Crystal & Theory & Pb-Cl distance (centre to ligand) [Å] & Intrinsic atomic orbital charge on the central Pb [e] & Bader charge on the central Pb [e] \\
\hline
gaseous PbCl4 & PBE0-D3(BJ) & 2.374 & 1.20 & 1.72 \\